crystal & symmetry & system & functional & remark & result \\
\hline
amorphous InGaZnO4 & - & Ga atom (bonded to 4 O; 2.04 Å from the defect) at an O vacancy (charge 0; the missing O was bonded to 2 In, 1 Ga and 1 Zn; nearest metals In at 1.9 Å, Zn at 2.0 Å, Ga at 2.0 Å, In at 2.1 Å and Zn at 3.3 Å) & DFT (r2SCAN) & not checked against measurements; a learned potential made the glass; with the core hole its sign may differ & initial-state Ga 1s core-level binding energy shift relative to the Ga average in the defect-free film -0.15 eV; defect-induced initial-state shift in the Ga 1s binding energy of the same atom -0.32 eV \\
gaseous Mo(CO)3 & - & name: tricarbonylmolybdenum & ωB97X-D3(BJ) & - & ZPE correction 0.692 eV; minimum harmonic frequency ω$_{min}$ 93 1/cm; highest harmonic frequency 2104 1/cm \\
Co_5 cluster on the clean RuO$_{2}$(110) surface & - & most stable configuration found, no reaction with the surface & DFT (PBEsol) & the same calculation in r2SCAN+rVV10 missed its lab check; rests on an intact structure that is metastable against reacting with the surface; the slab's magnetism may be an artefact & energy to split into supported clusters of 3 and 2 atoms 1.70 eV \\
W & Im-3m, no. 229 & free-standing 0.9 nm thick (110) film, conduction along [001] at 300 K, 4 atomic planes thick & PBEsol on rescaled r2SCAN geometries & not checked against measurements & Sharvin conductance per width G$_{Sh}$/W at a Fermi-level offset of -0.2 eV 16.5 G₀/nm; Sharvin conductance per width G$_{Sh}$/W at a Fermi-level offset of -0.1 eV 16.7 G₀/nm; Sharvin conductance per width G$_{Sh}$/W at a Fermi-level offset of +0.1 eV 17.1 G₀/nm; Sharvin conductance per width G$_{Sh}$/W at a Fermi-level offset of +0.2 eV 18.0 G₀/nm \\
amorphous SiO$_{2}$ film surface with an areal OH density of 4.1/nm² & - & MoCl5 adsorbed on a full inhibitor layer of pinacolborane (bound by HBpin + H* → BC6H12O2* + H2; 2.8 per nm²), simulation cell cross-section 1.45 nm² & transition-state theory on HSE06-D3(BJ)//r2SCAN+rVV10 & not checked against measurements; one patch of a glass that a learned potential made; the reference layer relaxed to a lower form; the slab has a lower form; with estimated vibrations & E$_{a}$(molecular desorption, 400 °C) in the Arrhenius rate law 0.61 eV; log10(k$_{des}$/s⁻¹) for molecular desorption at 250 °C 10.7; log10(k$_{des}$/s⁻¹) for molecular desorption at 400 °C 12.0; log10(k$_{des}$/s⁻¹) for molecular desorption at 550 °C 12.8 \\
organosilicate glass (SiCOH) with CH2 as a quarter of its bridges (modelled as Si32C16O48H32) & - & one Ar atom, at one cell's lowest site, centred 2.8 Å from the nearest atom of the undisturbed glass, closest contact Ar to H 2.83 Å & PBE0-D3(BJ) on r2SCAN+rVV10 geometries & not checked against measurements; the glass is a bond-switching model & binding energy of the dissolved species in the host (free gas as zero, negative if bound) -0.24 eV \\
the aqueous equilibrium [Zr(OH)4(H2O)2] + C5H8O2 ⇌ [Zr(C5H7O2)(OH)3(H2O)] + 2 H2O & - & ligand, in any protonation state: acetylacetonate & ωB97M-V/SMD//B3LYP-D4 with 12 explicit outer waters & not checked against measurements, and ωB97M-V/SMD's mean absolute error on binding constants is 1.8 log units & log10 equilibrium constant (25 °C) 6.7; Δ$_{r}$G° at 25 °C -38.3 kJ mol⁻¹ \\
gas-phase bond fission of CFBrI$_{2}$ yielding CFBrI + I & - & - & r2SCAN-D4//ωB97X-D3(BJ) & not checked against measurements & D_0 1.65 eV \\
[SbCl$_{3}$(H$_{2}$O)] in water & - & singlet, see-saw structure & B3LYP-D4/C-PCM with no outer waters & - & highest harmonic frequency 3820 1/cm \\
gas-phase reaction GaCpCl2 → GaCl2 + Cp & - & - & CCSD(T)//PBE0-D3(BJ) & not checked against measurements & bond dissociation enthalpy at 298 K 267.6 kJ mol⁻¹ \\
bond cleavage in MoO$_{2}$(NH)Cl* yielding MoO$_{2}$NCl* and H* on the Mo/N-terminated (001) facet of β-phase Mo$_{2}$N & - & - & rev-vdW-DF2 & this method missed its lab check; the program warned about an electronic state & forward activation barrier from the adsorbed reactant 1.38 eV \\
HfO$_{2}$:Sm (Pca2₁, 6.25% cation-site substitution, 1.56% of O sites vacant for charge balance) & - & stress-free, single Hf$_{30}$Sm$_{2}$O$_{63}$ special quasirandom structure, collective polarization reversal through the Pbcm intermediate with oxygen crossing the cation planes & DFT (r2SCAN) & the same calculation in r2SCAN+rVV10 missed its lab check; real films switch at far lower fields & forward-switching intrinsic E$_{c}$, from the steepest gradient of the energy–polarization path 19.1 MV/cm; intrinsic switching field from the maximum slope of the energy path, backward 18.9 MV/cm \\
Si$_{0.5}$Ge$_{0.5}$(100)-(2×1) with its dimer atoms each bearing one Cl & - & removal of one surface atom as SiCl(g), 1.23 nm^2 surface supercell & HSE06//r2SCAN+rVV10 & not checked against measurements; an upper bound; one random arrangement of the alloy & E$_{removal}$ (easiest site found, any ligands from the surface) 5.25 eV \\
breaking of the Si-C bond by H2O attack on Si(OH)F$_{2}$-CH$_{3}$ (a molecular model of low-k organosilicate) in aqueous media & - & 3 additional explicit water molecules, pure water, associative mechanism & ωB97M-V/SMD//B3LYP-D4 & this method missed its lab check & ΔE‡_elec(gas) contribution to ΔG‡ (25 °C) 174.7 kJ mol⁻¹; continuum solvation term of the activation Gibbs energy ΔG‡ at 25 °C -55.8 kJ mol⁻¹; ΔZPE term of the free-energy barrier ΔG‡ at 25 °C 0.0 kJ mol⁻¹; thermal enthalpy contribution to the Gibbs free energy of activation at 25 °C -2.7 kJ mol⁻¹; entropic barrier −TΔS‡ at 25 °C 48.4 kJ mol⁻¹ \\
AlEt3 adsorbed on bare β-Ga2O3(010) & - & molecular adsorbate, areal density 0.73 nm⁻² & HSE06-D3//r2SCAN+rVV10 & not checked against measurements; partly dissociated, with a bond stretched by over 18%; counts from the monomer, though the vapour can be largely dimers; the surface is metastable, as it has a lower form; at best metastable, as a reacted form is lower in r2SCAN+rVV10 & E$_{ad}$ (negative values indicate attraction to the surface) -3.34 eV \\
CaF2-type NiSi$_{2}$ & - & - & r2SCAN + Boltzmann transport & this method missed its lab check & phonon contribution to the electrical resistivity at 295 K 11.4 μΩ-cm; phonon contribution to the electrical resistivity at 373 K 15.0 μΩ-cm; phonon contribution to the electrical resistivity at 673 K 27.9 μΩ-cm \\
short-circuited Pt(110)/Hf$_{0.5}$Zr$_{0.5}$O$_{2}$(001)/Pt(110) capacitor with a polar Pca2_1 film & - & 8 cation planes thick, ordered alloy, fcc Pt strained to fit the film, abrupt single-domain model, polarization counted from cubic fluorite, polarized from bottom to top, with one O moved from the film's outermost layer into the electrode at the bottom interface, one per 79 Å², neutral cell, planes counted from the interface that the polarization points away from & r2SCAN+rVV10 & not checked against measurements; the electrode is strained by up to 5.7%; an electrode reconstructed; the defect is spread over several sites & shift of the local bands in cation layer 1 caused by the defect, measured from the Fermi energy -0.10 eV; shift of the local bands in cation layer 2 caused by the defect, measured from the Fermi energy -0.04 eV; shift of the local bands in cation layer 3 caused by the defect, measured from the Fermi energy -0.04 eV; shift of the local bands in cation layer 4 caused by the defect, measured from the Fermi energy -0.03 eV; shift of the local bands in cation layer 5 caused by the defect, measured from the Fermi energy -0.03 eV; shift of the local bands in cation layer 6 caused by the defect, measured from the Fermi energy -0.02 eV \\
CoSi$_{2}$ & - & A step (close-packed, with a square microfacet) on the (111) surface, CaF2-type, unreconstructed vicinal (112), 8.7 Å wide terraces terminated by a complete Si-Co-Si trilayer, monolayer-high step, lowest-energy edge (PBEsol, midpoint of the chemical potential range), 1 extra Si per period beyond the bulk and terrace composition, least coordinated atom Si (CN = 5), at the Si site with CN = 7 within 2.76 Å & DFT (PBEsol) & - & displacement Δz from the ideal bulk site along the outward normal of the vicinal surface -0.07 Å; average relative bond-length change Δd/d$_{bulk}$ -2.2 % \\
bare Ru(0001) & - & tetrakis(ethylmethylamido)hafnium adsorbed on a full inhibitor layer of acetylacetone (enol) (bound by Hacac → C5H7O2* + ½ H2; 2.5 per nm²), 1.57 nm² cell & r2SCAN+rVV10 & - & interatomic distance of the closest molecule–inhibitor hydrogen–hydrogen pair 2.08 Å; z(Hf, precursor) − z(top heavy atom, undisturbed layer) 0.6 Å; net QTAIM (Bader) charge of the adsorbed species 0.02 e \\
near-interfacial V_O defect containing 2 added H atoms, a-Al$_{2}$O$_{3}$ on a-InGaZn$_{4}$O$_{7}$ & - & 0.7 Å from interface 1 on the amorphous Al$_{2}$O$_{3}$ side & DFT (r2SCAN) & one site in one model; shallow levels aren't counted; the passivant doesn't stay bonded at the defect; includes a wider rearrangement of the stack & charge state stable throughout the band gap of amorphous InGaZn$_{4}$O$_{7}$ 4 e \\
RhAl & Pm-3m, no. 221 & free-standing 0.57 nm diameter [111] nanowire, modeled as a periodic Al$_{5}$Rh$_{5}$ cell of 10 atoms & RPBE on rescaled r2SCAN geometries & not checked against measurements & energy ΔE above the bulk crystalline phase (T = 0 K) 1.228 eV/atom; excess energy per unit nominal surface area at 0 K 2.07 J/m² \\
Al$_{2}$O$_{3}$ & - & recoiling Al atom, corundum structure, PKA coordinated by 6 O, 190-atom supercell at 0 K, recoil direction [0.05 0.95 -1 -0.04], 38° from the direction to a bonded neighbor, impact parameter 0.8 Å with the O atom 4.3 Å ahead, single trajectory, PKA energy 17.2 eV & RPBE on r2SCAN geometries & not checked against measurements & stored defect energy after relaxation 6.06 eV \\
sinoite (Si$_{2}$N$_{2}$O) & - & N-site C next to N-site C (C$_{N}$–C$_{N}$), charge +2, C1 symmetry, local vibrational mode: the highest of 2, shared by the defect's C and C & DFT (r2SCAN) & the structure may be metastable in r2SCAN; may lie within the host's longitudinal optical band & mode kinetic energy fraction on the second of the defect's two C atoms 0.51; fractional contribution of one of the defect's two carbon atoms to the kinetic energy of the mode 0.42; mode KE fraction on one Si (1.75 Å from defect C) 0.03 \\
non-crystalline In–Ga–Zn oxide with [In]:[Ga]:[Zn] = 3:1:1 & - & O atom (neighbours In at 2.09 Å (which has 5 O), In at 2.17 Å (5 O), In at 2.19 Å (5 O); 2.44 Å from the defect) at an O vacancy (charge +2; the missing O was bonded to 4 In; nearest metals In at 2.3 Å, In at 2.4 Å, In at 2.5 Å, In at 2.6 Å and In at 3.6 Å), 1 eV smearing, energy calibration from the experimental ZnO peak position & r2SCAN with half a core hole & not checked against measurements; a learned potential made the glass & O K-edge XAS peak cross-section (1st of 3 peaks) 1.00 Mb; oxygen K-edge photoabsorption cross section at peak 2 of 3 1.25 Mb; absolute height of the 3rd of 3 oxygen K-edge absorption peaks 0.41 Mb \\